CB4Cl6O (#160); r²SCAN; computed smallest direct gap 4.646 eV